Simulation summary

We ran HSE06 on r²SCAN+rVV10 geometries on HfO2:Si,Ce (3.12 and 3.12 cat%, respectively) in the monoclinic P21/c phase (σ = 0, single SQS configuration, Hf30SiCeO64) (remark: not checked against measurements) and found that its HOMO offset relative to the polar orthorhombic Pca2_1 phase, with levels aligned at the anions is 0.01 eV and its conduction-band offset relative to the polar Pca21 phase (anion-aligned) is 0.14 eV. We ran HSE06 on r²SCAN+rVV10 geometries on (Ba,Ta)-codoped ZrO2 in the non-polar Pbcn phase, with Ba on 6.25% and Ta on 12.5% of cation sites (σ = 0, single SQS configuration, Zr26Ta4Ba2O64) (remark: not checked against measurements) and found that its HOMO offset relative to the polar orthorhombic Pca2_1 phase, with levels aligned at the anions is -0.54 eV and its conduction-band offset relative to the polar Pca21 phase (anion-aligned) is 0.10 eV. We ran HSE06 on r²SCAN+rVV10 geometries on monoclinic (P21/c) ZrO2 with Gd on 12.5% of the cation sites and F on 6.25% of the anion sites (stress-free, one quasi-random Zr28Gd4O60F4 cell) (remark: not checked against measurements; 4f levels left out) and found that its HOMO offset relative to the polar orthorhombic Pca2_1 phase, with levels aligned at the anions is -0.02 eV and its conduction-band offset relative to the polar Pca21 phase (anion-aligned) is -0.17 eV. When cation–anion co-doped tetragonal ZrO2 (P42/nmc) with La on 6.25% of cation sites and Cl on 3.12% of anion sites (σ = 0, single SQS configuration, Zr30La2O62Cl2) is calculated with HSE06 on r²SCAN+rVV10 geometries (remark: not checked against measurements; the tetragonal cell is distorted, and is tetragonal only on average), the HOMO offset relative to the polar orthorhombic Pca2_1 phase, with levels aligned at the anions is 0.12 eV and the conduction-band offset relative to the polar Pca21 phase (anion-aligned) is 0.05 eV. We ran HSE06 on r²SCAN+rVV10 geometries on tetragonal (P42/nmc) HfO2 with La on 3.12% of the cation sites, Y on 3.12% of the cation sites and compensating vacancies on 1.56% of the O sites (stress-free, one quasi-random Hf30LaYO63 cell) (remark: not checked against measurements; the tetragonal cell is distorted, and is tetragonal only on average) and found that its HOMO offset relative to the polar orthorhombic Pca2_1 phase, with levels aligned at the anions is -0.05 eV and its conduction-band offset relative to the polar Pca21 phase (anion-aligned) is 0.83 eV. We ran HSE06 on r²SCAN+rVV10 geometries on tetragonal (P42/nmc) ZrO2 with La on 3.12% of the cation sites and V on 3.12% of the cation sites (stress-free, one quasi-random Zr30LaVO64 cell) (remark: not checked against measurements) and found that its HOMO offset relative to the polar orthorhombic Pca2_1 phase, with levels aligned at the anions is -0.19 eV and its conduction-band offset relative to the polar Pca21 phase (anion-aligned) is 0.71 eV. When Hf0.5Zr0.5O2 + 12.5 at.% Y + 6.25 at.% W (cation basis), orthorhombic Pbca, antipolar (σ = 0, single SQS configuration, Hf13Zr13Y4W2O64) is calculated with HSE06 on r²SCAN+rVV10 geometries (remark: not checked against measurements), the HOMO offset relative to the polar orthorhombic Pca2_1 phase, with levels aligned at the anions is -0.07 eV and the conduction-band offset relative to the polar Pca21 phase (anion-aligned) is -0.07 eV. When tetragonal (P42/nmc) ZrO2 with Si on 6.25% of the cation sites and Ce on 6.25% of the cation sites (stress-free, one quasi-random Zr28Si2Ce2O64 cell) is calculated with HSE06 on r²SCAN+rVV10 geometries (remark: not checked against measurements), the HOMO offset relative to the polar orthorhombic Pca2_1 phase, with levels aligned at the anions is -0.11 eV and the conduction-band offset relative to the polar Pca21 phase (anion-aligned) is -0.09 eV. We ran HSE06 on r²SCAN+rVV10 geometries on antipolar orthorhombic (Pbca) Hf0.25Zr0.75O2 doped with 6.25 cat.% Ti (σ = 0, single SQS configuration, Zr23Hf7Ti2O64) (remark: not checked against measurements) and found that its HOMO offset relative to the polar orthorhombic Pca2_1 phase, with levels aligned at the anions is -0.12 eV and its conduction-band offset relative to the polar Pca21 phase (anion-aligned) is -0.13 eV. When monoclinic (P21/c) ZrO2 with Pr on 6.25% of the cation sites and compensating vacancies on 1.56% of the O sites (stress-free, one quasi-random Zr30Pr2O63 cell) is calculated with HSE06 on r²SCAN+rVV10 geometries (remark: not checked against measurements; 4f levels left out), the HOMO offset relative to the polar orthorhombic Pca2_1 phase, with levels aligned at the anions is -0.03 eV and the conduction-band offset relative to the polar Pca21 phase (anion-aligned) is 0.09 eV. When antipolar orthorhombic (Pbca) Hf0.5Zr0.5O2 with Al on 3.12% of the cation sites, Gd on 3.12% of the cation sites and compensating vacancies on 1.56% of the O sites (stress-free, one quasi-random Hf15Zr15AlGdO63 cell) is calculated with HSE06 on r²SCAN+rVV10 geometries (remark: not checked against measurements; 4f levels left out), the HOMO offset relative to the polar orthorhombic Pca2_1 phase, with levels aligned at the anions is -0.12 eV and the conduction-band offset relative to the polar Pca21 phase (anion-aligned) is 0.06 eV. When sodium-doped Hf0.5Zr0.5O2, monoclinic P21/c polymorph, 6.25% cation-site substitution, 4.69% of O sites vacant as compensation (σ = 0, single SQS configuration, Hf15Zr15Na2O61) is calculated with HSE06 on r²SCAN+rVV10 geometries (remark: not checked against measurements), the HOMO offset relative to the polar orthorhombic Pca2_1 phase, with levels aligned at the anions is -0.13 eV and the conduction-band offset relative to the polar Pca21 phase (anion-aligned) is -0.22 eV.